compound  space group  system  functional  result
rhombohedral SnZnCl₆  R3̄  -  DFT-PBE  formation energy from the elements -0.91 eV atom⁻¹
Sr3ZrTi2O9  P4/mmm  -  DFT-PBE  unit cell dimension a 4.039 angstrom; cell parameter along the c axis 12.02 angstrom; theoretical density 5.030 g/cm³; average nearest-neighbor distance ⟨d_NN⟩ 2.144 angstrom; d_min(O–first shell) 1.930 angstrom; longest O bond length in the first coordination shell 2.128 angstrom
triclinic ordered In₄Sn₀.₅Si₀.₅O₈  P1̄  pressurized to 6 GPa  DFT-PBE  CBM effective mass 0.21 mₑ
orthorhombic NbLi₂Se₂  Fmm2  -  DFT-PBEsol  formation energy from the elements -0.65 eV atom⁻¹
monoclinic Rb₄NCl  C2/m  -1.2% (001) biaxial strain  DFT-PBEsol  unit cell dimension a 14.80 angstrom; b lattice parameter 4.465 angstrom; cell parameter along the c axis 8.257 angstrom; theoretical density 2.416 g/cm³; average nearest-neighbor distance ⟨d_NN⟩ 2.883 angstrom; d_min(N–first shell) 2.767 angstrom
trigonal PbSi₃C₃Sn  P3m1  -  rVV10  electronic DOS in a window of about ±0.2 eV centered on the Fermi energy 0.216 states/eV per atom
ThCr2Si2-type LaCo2P2  I4/mmm  +1% biaxial strain in the (110) plane  DFT-PBE  electronic DOS in a window of about ±0.2 eV centered on the Fermi energy 0.836 states/eV per atom
Fe4Co  I4/mmm  -  DFT-PBEsol  net magnetic moment μ 2.22 μB per atom